According to PBEsol (partly with r²SCAN force constants) + T-matrix and Boltzmann transport, a Fe(C) center in 3C-silicon carbide (1 × 10²⁰ defects per cm³ in the +2 charge state, 2 unpaired spins each, iron displaced to an interstitial-like position next to its vacated site, excluding scattering by free carriers) (remark: the same calculation in r2SCAN missed its lab check on dopants that give free carriers; the defect's scattering is probably a little low; leaves out scattering by the defect's spin or reorientation; may not be converged in the phonon mesh; from a small supercell, whose images affect the defect strongly; rough, as it relaxed to another structure than r2SCAN's; that move may be an artifact of one k-point; rough, as its distortion may be an artifact of one k-point; sensitive to a small gap between the defect's levels) has a phonon thermal conductivity k_ph at 300 K for a Casimir length of 20 nm of 24.4 W m-1 K-1, a phonon thermal conductivity k_ph at 300 K for a Casimir length of 100 nm of 44.3 W m-1 K-1 and a phonon thermal conductivity k_ph at 300 K for a Casimir length of 1000 nm of 65.8 W m-1 K-1. At the r²SCAN + T-matrix and Boltzmann transport level, a C(Al) center in AlAs (aluminum arsenide) (neutral charge state, 1 unpaired electron, defect concentration 1 × 10²⁰ cm⁻³) (remark: this method missed its lab check; leaves out scattering by the defect's spin or reorientation; the change in the bonds probably reaches beyond the atoms calculated) shows a κ_lat at 300 K with the defects modeled as pure mass disorder of 91.2 W m-1 K-1 and a lattice thermal conductivity κ_L at 300 K including only the force-constant perturbation of the defect of 53.2 W m-1 K-1. According to HSE06 (partly with r²SCAN force constants) + T-matrix and Boltzmann transport, a Sb(As) center in InAs (indium arsenide) (defect conc. 1E20/cm³, charge 0) (remark: the same calculation in r2SCAN missed its lab check) has a phonon thermal conductivity k_ph at 300 K for a Casimir length of 20 nm of 3.24 W m-1 K-1, a phonon thermal conductivity k_ph at 300 K for a Casimir length of 100 nm of 7.14 W m-1 K-1 and a phonon thermal conductivity k_ph at 300 K for a Casimir length of 1000 nm of 14.7 W m-1 K-1. At the HSE06 (partly with r²SCAN force constants) + T-matrix and Boltzmann transport level, an As(N) center in β-silicon nitride [P63/m, hexagonal] (neutral off-center As on the N 6h site, 1×10²⁰ defects/cm³, directionally averaged) (remark: the same calculation in r2SCAN missed its lab check; may not be converged in the phonon mesh; this method makes the pure crystal's conductivity far too high) shows a phonon thermal conductivity k_ph at 300 K for a Casimir length of 20 nm of 17.4 W m-1 K-1, a phonon thermal conductivity k_ph at 300 K for a Casimir length of 100 nm of 31.1 W m-1 K-1 and a phonon thermal conductivity k_ph at 300 K for a Casimir length of 1000 nm of 47.4 W m-1 K-1. According to HSE06 (partly with r²SCAN force constants) + T-matrix and Boltzmann transport, a Mn(Mg) center in MgO (magnesium oxide) (q = +2, 2S = 3, no scattering by free electrons or holes) (remark: the same calculation in r2SCAN missed its lab check on dopants that give free carriers; the defect's scattering is probably a little low; leaves out scattering by the defect's spin or reorientation) has a lattice heat conductivity for 1 × 10¹⁷ defects per cubic centimetre at 300 K of 54.8 W m-1 K-1, a κ_lat(300 K) at a defect concentration of 1×10¹⁸ cm⁻³ of 54.7 W m-1 K-1, a κ_L at 300 K with 1 × 10¹⁹ defects/cm³ of 53.5 W m-1 K-1, a lattice thermal conductivity κ_L (300 K, 1e20 defects/cm³) of 45.5 W m-1 K-1 and a κ_ph (T = 300 K, n_def = 1 × 10²¹ cm⁻³) of 26.8 W m-1 K-1. According to HSE06 (partly with r²SCAN force constants) + T-matrix and Boltzmann transport, a Si(i) center in zinc-blende boron phosphide [F-43m, cubic] ([defect] = 1×10²⁰ cm⁻³, q = +2, ignoring scattering from mobile carriers) (remark: the same calculation in r2SCAN missed its lab check on dopants that give free carriers; from a small supercell, whose images affect the defect strongly; the force constants are rough) has a phonon thermal conductivity k_ph at 300 K for a Casimir length of 20 nm of 26.1 W m-1 K-1, a phonon thermal conductivity k_ph at 300 K for a Casimir length of 100 nm of 56.0 W m-1 K-1 and a phonon thermal conductivity k_ph at 300 K for a Casimir length of 1000 nm of 105 W m-1 K-1. At the r²SCAN + T-matrix and Boltzmann transport level, a Na(i) center in cubic BN (boron nitride) [F-43m, cubic] ([defect] = 1×10²⁰ cm⁻³, q = +1, ignoring scattering from mobile carriers) (remark: this method missed its lab check on dopants that give free carriers; the defect's scattering is probably a little low) shows a κ_L (300 K, massless defect, IFC perturbation only) of 345 W m-1 K-1. According to PBEsol (partly with r²SCAN force constants) + T-matrix and Boltzmann transport, a Fe(i) center in Si (silicon) (neutral defect with 2 unpaired electrons, concentration 1 × 10²⁰ cm⁻³) (remark: the same calculation in r2SCAN missed its lab check; leaves out scattering by the defect's spin or reorientation; from a small supercell, whose images affect the defect strongly) has a κ_L (300 K, massless defect, IFC perturbation only) of 113 W m-1 K-1. At the PBEsol (partly with r²SCAN force constants) + T-matrix and Boltzmann transport level, Si on Hf's site in monoclinic HfO2 [P21/c] (neutral, Si relaxed off the site, 1e20 defects/cm³, axes a < b < c) (remark: the same calculation in r2SCAN missed its lab check; the host's anharmonic force constants fit less well than usual; rough, as an atom is too loosely held to be harmonic) shows a lattice contribution to the thermal conductivity parallel to a at 300 K of 7.16 W m-1 K-1, a lattice contribution to the thermal conductivity along [010] at 300 K of 8.70 W m-1 K-1 and a lattice thermal conductivity perpendicular to the ab plane at 300 K of 6.43 W m-1 K-1. According to HSE06 (partly with r²SCAN force constants) + T-matrix and Boltzmann transport, Nb on Si's site in zinc-blende GeSi [F-43m] (ordered model, charge -1, 2 unpaired electrons, no free-carrier scattering, 1e20 defects/cm³) (remark: the same calculation in r2SCAN missed its lab check on dopants that give free carriers; leaves out scattering by the defect's spin or reorientation; from a small supercell, whose images affect the defect strongly; the real, disordered material conducts heat much less well) has a κ_lat at 300 K with the defects modeled as pure mass disorder of 75.4 W m-1 K-1 and a lattice thermal conductivity κ_L at 300 K including only the force-constant perturbation of the defect of 49.6 W m-1 K-1. At the r²SCAN + T-matrix and Boltzmann transport level, N on As's site in zinc-blende GaAs [F-43m] (neutral, 1e20 defects/cm³) (remark: this method missed its lab check) shows a phonon thermal conductivity k_ph at 300 K for a Casimir length of 20 nm of 5.74 W m-1 K-1, a phonon thermal conductivity k_ph at 300 K for a Casimir length of 100 nm of 11.9 W m-1 K-1 and a phonon thermal conductivity k_ph at 300 K for a Casimir length of 1000 nm of 22.1 W m-1 K-1. According to HSE06 (partly with r²SCAN force constants) + T-matrix and Boltzmann transport, a Si(i) center in Ge (germanium) (defect conc. 1E20/cm³, charge 0) (remark: the same calculation in r2SCAN missed its lab check; from a small supercell, whose images affect the defect strongly) has a phonon thermal conductivity k_ph at 300 K for a Casimir length of 20 nm of 6.28 W m-1 K-1, a phonon thermal conductivity k_ph at 300 K for a Casimir length of 100 nm of 11.2 W m-1 K-1 and a phonon thermal conductivity k_ph at 300 K for a Casimir length of 1000 nm of 18.7 W m-1 K-1.